DFT results

Crystal; Space group; Theory; Theoretical E_g [eV]
ordered Sn0.5Ge0.5O2; Cmmm, orthorhombic; GGA-PBE; 0.6
Al5As2Sb3; I-4m2; GGA-PBE; 0.8